[PBEsol] In2NP [P3m1, #156], (11-20) face, film 7.6 angstroms in thickness: nearest-neighbor distance averaged over all atoms = 2.202 Å, film thickness measured between the outermost atomic centers = 6.896 Å, minimum nearest-neighbour distance = 2.060 Å
[PET-OMAD-S (machine-learned potential)] Ta6NiZn [Pm-3, #200], Cd atom occupying a Zn lattice site, 1-in-4 replacement: substitutional energy = 0.8 eV
[LDA] Ge3Si [P3m1, #156], As atom occupying a Si lattice site (site 2 of 2), 1-in-8 replacement: computed HOMO-LUMO energy gap ΔEHL = 0.000 eV
[r2SCAN+D3(BJ)] W3MoS4Te4 [Pm, #6], neutral S-site vacancy (site 4 of 4), 24-atom host supercell (remark: doubtful): density of electronic states g(E) within roughly 0.4 eV on either side of the Fermi level = 0.305 states/eV per atom
[PBEsol] β-germanium telluride: ΔEf = -0.1 eV per atom; vs observed: GeTe (R3m): formation enthalpy -33.5 kJ/mol
[r2SCAN] CaMgF4 [P4/mmm, #123] (remark: doubtful: it includes the strain energy of another functional's geometry): ΔH_mix relative to CaF2 (Fm-3m) and MgF2 (Fm-3m) = 48.69 meV/atom
[PBEsol] RuO2 [I41/amd], (110) surface, 4.0 Å film: surface energy σ = 1.8 J/m²
[vdW-DF2] CuSnO2 [P4mm], sheet, 1 layer (remark: doubtful): density of electronic states g(E) within roughly 0.2 eV on either side of the Fermi level = 0.237 states/eV per atom
[PBEsol] hafnium disulfide, neutral S-on-Hf antisite in a sheet, 36-atom host supercell: vertical height h between the lowest and highest atoms = 3.400 Å, average outward movement of the atoms coordinating the defect site = -0.050 Å, largest displacement of a host atom = 0.863 Å
[BLYP] LiLaTi2O6 [Pmm2, #25], Nb atom occupying a Ti lattice site, 1-in-8 replacement (remark: doubtful: it includes the strain energy of another functional's geometry): substitutional energy = 1.7 eV
[PBEsol] fcc cobalt, (110) face, film 6.1 angstroms in thickness: density of electronic states g(E) within roughly 0.2 eV on either side of the Fermi level = 1.197 states/eV per atom, spin polarization near the Fermi level = -74.79 %, largest on-site spin moment = 1.818 Bohr magnetons
[LDA] phosphorus, sheet: conduction band minimum below the vacuum level = 4.6 eV
[PBEsol] YAl3O6 [C2/m, #12], neutral Al-site vacancy (5-fold site), 30-atom host supercell: total spin magnetic moment of the cell = 3 Bohr magnetons, largest on-site spin moment = 0.637 Bohr magnetons
[MS2] SrFe2As2 [I4/mmm], Sn substituting for As, 10% Sn (remark: doubtful): density of electronic states g(E) within roughly 0.4 eV on either side of the Fermi level = 0.599 states/eV per atom
[HSEsol] Mg2CdHg2S5 [I-4m2, #119]: computed minimum direct band gap = 1.916 eV
[PBE+D3(BJ)] Mo2SSe3 [P3m1], Nb substituting for Mo (next to 6 Se), 12.5% Nb (remark: doubtful): total spin magnetic moment of the cell = 0.442 Bohr magnetons, largest on-site spin moment = 0.081 Bohr magnetons
[SevenNet-l3i5+D3(BJ) (machine-learned potential)] InGa2AlSb4 [Cm, #8]: volume per atom = 30 Å3/atom
[PBE] RbMo3Te3 [P63/m], (0001) surface, 4.6 Å film: ionisation energy = 4.5 eV
[MACE-MPA-0 (machine-learned potential)] MgZnSn2O6 [R3]: bulk modulus K = 147 GPa
[rev-vdW-DF2] GST124 [R3m, #160], neutral Ge-site vacancy, vs. pure elements, 28 atoms/cell: defect formation energy = 1.0 eV
[HSE06@PBE] In3AlGa2S3Se3, sheet (remark: doubtful): conduction band minimum below the vacuum level = 3.8 eV
[SevenNet-0 (machine-learned potential)] Mg3CdO4 [C2/m], (010) surface, 4.6 Å film: surface energy σ = 1.9 J/m²
[r2SCAN] Y2ScAlN4 [I4/mmm, #139] (remark: doubtful: the cell and its end members may not have kept one structure): ΔH_mix relative to YScN2 (P4/mmm) and YAlN2 (P4/mmm) = 3.363 meV/atom
[PBEsol] AgTaS3 [Cmcm, #63], neutral Ag-site vacancy, 30-atom host supercell: average outward movement of the atoms coordinating the defect site = -0.022 Å, largest displacement of a host atom = 0.071 Å
[vdW-DF-cx] La5Y3O8H8 [P-4m2, #115] (remark: doubtful): CBM effective mass = 1.66 m_0
[PBE+D3(BJ)] Cu2Al3 [P-3m1, #164], (10-10) face, film 10.8 angstroms in thickness: work function = 4.6 eV
[optB86b-vdW+U] TiWO4 [I-4m2, #119], (100) face, film 7.8 angstroms in thickness: computed Eg = 0.0 eV
[HSE06] hexagonal tungsten disilicide: computed minimum direct band gap = 1.175 eV
[PBEsol] Mg3ZnF8 [Immm, #71] (remark: doubtful): hole effective mass (harmonic mean over directions) = 2.101 m_0
[PBE] Ni3RuSi8 [Pm-3m, #221]: ΔH_mix relative to NiSi2 (Fm-3m) and RuSi2 (Fm-3m) = -58.48 meV/atom
[revPBE] Y2Sc2Si2O9F [P1, #1], pair arrangement: intermediate: total spin magnetic moment of the cell = 2.001 Bohr magnetons, largest on-site spin moment = 0.598 Bohr magnetons
[PBE] PtCuAl4 [Cmme], (110) surface, 6.7 Å film: surface energy σ = 1.1 J/m²